DFT results

When undoped SiO2 (quartz, P3121) is measured, the band gap is 9.0 eV (approximate). Within hybrid DFT (HSE06), Pd substituting for Si (site 1 of 2) in SiO2 (C2/m) (1 in 12) is found to have a calculated widest band gap in the vicinity of the Fermi level of 3.209 eV, a calculated energy of the lowest unoccupied state relative to the highest occupied state of 1.976 eV, a total spin moment m$_{s}$ of the cell of 2 Bohr magnetons and a highest spin moment of any atom of 0.693 Bohr magnetons.
Within DFT (r2SCAN), the Bi$_\text{S}$ defect (site 2 of 2) in La$_{2}$S$_{3}$ (No. 12) (5.56% Bi-doped) is found to have a total spin moment m$_{s}$ of the cell of 1 Bohr magnetons and a highest spin moment of any atom of 0.527 Bohr magnetons.
A 2D sheet of Ta$_{2}$CrSe$_{6}$ (No. 12) (2 monolayers) was studied in MGGAC, where its average DOS within approximately ±0.2 eV of the Fermi level equals 0.291 states/eV per atom, its near-E$_{F}$ spin polarization equals -46.62 % and its highest spin moment of any atom equals 2.947 Bohr magnetons.
The Cd$_\text{Tl}$ defect (6-fold site) in Nb$_{2}$Tl$_{5}$S$_{4}$Br$_{9}$ (No. 12) (site fraction 1/10) was studied in r2SCAN+SOC (remark: doubtful: it includes the strain energy of another functional's geometry), where its ΔE$_{sub}$ equals 1.16 eV.
Within hybrid DFT (HSE06), Cu$_{3}$AgIn$_{4}$Te$_{8}$ (No. 160) (remark: doubtful: it includes the strain energy of another functional's geometry) is found to have a mixing energy relative to CuInTe$_{2}$ and AgInTe$_{2}$ in the R3m structure of 0.914 meV atom⁻¹.
Within DFT (r2SCAN), the V$_\text{Ga}$ (q = 0) defect (site 3 of 4) in Ga$_{4}$Al$_{2}$N$_{5}$P (No. 8) (36-atom host supercell, chemical potentials taken from the elemental phases) is found to have an E$_{form}$ of 4.81 eV.
the B$_{2}$PAs(110) surface (No. 122) (film thickness 11.5 Å) was studied in HISS, where its electron affinity (EA) equals 4.81 eV.
Within DFT (PBEsol), IrCo$_{2}$NiGa$_{4}$ (No. 166) is found to have an average DOS within approximately ±0.2 eV of the Fermi level of 0.495 states/eV per atom, a near-E$_{F}$ spin polarization of -26.02 %, a G$_{H}$ of 62.19 GPa, a Young's modulus (Voigt–Reuss–Hill average) of 169.0 GPa, a single-crystal elastic constant C11 of 309.0 GPa and a single-crystal elastic constant C12 of 150.8 GPa.